DFT results

r2SCAN+rVV10 predicts that Fr2Se3 (Cmc21, #36) has a ΔEf of -1.0 eV per atom.
r²SCAN gives Ca2Cu4InGa3 (P-4m2, #115) a ΔEf of -0.3 eV per atom.
r2SCAN+rVV10 predicts that C9H4N2O4Pb (P21/c, #14) has a ΔEf of -0.4 eV per atom.
r2SCAN+rVV10 predicts that La2ZnInSe5 (Cmc21) has a ΔEf of -1.6 eV per atom.
r²SCAN gives Co3Al3Si (R-3m, #166) a ΔEf of -0.4 eV per atom.
r2SCAN+rVV10 predicts that NaTlCd2Br6 (C2/c, #15) has a ΔEf of -1.1 eV per atom.
r2SCAN+U gives LiIn2CrF6 (Fm-3m, #225) a ΔEf of -2.6 eV per atom.
r²SCAN predicts that Ce3Pt3InSn2 (Amm2, #38) has a ΔEf of -1.1 eV per atom.
r²SCAN predicts that Ni3CuGa2 (P4/mmm) has a ΔEf of -0.3 eV per atom.
r²SCAN predicts that Rb3IrF6 (C2/m, #12) has a ΔEf of -2.5 eV per atom.
r²SCAN gives Ba2SrPuO6 (P21/c) a ΔEf of -3.1 eV per atom. As measured, Ba2SrPuO6 (phase not stated) has a formation enthalpy of -3023.3 kJ/mol (single crystal, 298.15 K).
r²SCAN predicts that K2BaOsO5 (Immm, #71) has a ΔEf of -1.9 eV per atom.